| crystal | symmetry | system | observed | functional | result |
|---|---|---|---|---|---|
| hexagonal GeSb4Te7 | P-3m1 | - | density = 6.503 g/cm³ (trigonal, calculated from lattice parameters) | r2SCAN+rVV10 | D_calc 6.35 g/cm³; decomposition energy (negative if stable) 5 meV atom⁻¹; cohesion energy 2.85 eV atom⁻¹ |
| Ga1 N1 V3 | Cmcm, No. 63 | spin-paired calculation | - | r²SCAN | D_calc 6.68 g/cm³; cohesion energy 5.10 eV atom⁻¹; Fermi-level density of states 0.676 per eV per atom |
| In2 O9 Sc4 | P-3c1, No. 165 | - | - | r²SCAN | D_calc 5.09 g/cm³; decomposition energy (negative if stable) 45 meV atom⁻¹; cohesion energy 6.23 eV atom⁻¹ |
| CaSi2 (calcium disilicide) | I41/amd, No. 141 | spin-paired calculation | CaSi2 (α-ThSi2 type, I41/amd): density = 2.58 g/cm³ (high-pressure high-temperature synthesised form, X-ray diffraction) | r²SCAN | D_calc 2.61 g/cm³; cohesion energy 4.21 eV atom⁻¹; Fermi-level density of states 0.252 per eV per atom |
| Ca8 Ge7 Mn1 O24 | P-1, No. 2 | - | - | r2SCANh | D_calc 5.14 g/cm³; decomposition energy (negative if stable) 60 meV atom⁻¹ |
| Y5Au2Si2 | Cmce | - | - | r²SCAN | D_calc 6.83 g/cm³; decomposition energy (negative if stable) 34 meV atom⁻¹; cohesion energy 4.93 eV atom⁻¹; Fermi-level density of states 0.71 per eV per atom |
| Ge3 Th2 | Immm, No. 71 | - | - | r²SCAN | D_calc 9.32 g/cm³; decomposition energy (negative if stable) 51 meV atom⁻¹; cohesion energy 5.41 eV atom⁻¹; Fermi-level density of states 0.25 per eV per atom |
| Ba2Y2O5 | C2/m | - | - | r²SCAN | D_calc 5.66 g/cm³; decomposition energy (negative if stable) 56 meV atom⁻¹; cohesion energy 6.29 eV atom⁻¹ |
| CaNiAl2 | Cmcm | - | - | r²SCAN | D_calc 3.40 g/cm³; decomposition energy (negative if stable) -18 meV atom⁻¹; cohesion energy 3.98 eV atom⁻¹; Fermi-level density of states 0.45 per eV per atom |
| Hf3 O1 Si1 | Cmcm, No. 63 | - | - | r2SCAN+rVV10 | D_calc 12.28 g/cm³; decomposition energy (negative if stable) 89 meV atom⁻¹; cohesion energy 7.11 eV atom⁻¹; Fermi-level density of states 0.25 per eV per atom |
| Zn3BeTe4 | P-43m | - | - | r2SCAN+rVV10 | D_calc 5.58 g/cm³; decomposition energy (negative if stable) 12 meV atom⁻¹; cohesion energy 2.87 eV atom⁻¹ |
| Cd1 Fe1 Mn1 Pd5 | P4/mmm, No. 123 | - | - | r²SCAN | D_calc 10.35 g/cm³; decomposition energy (negative if stable) 48 meV atom⁻¹; cohesion energy 3.98 eV atom⁻¹; Fermi-level density of states 0.28 per eV per atom |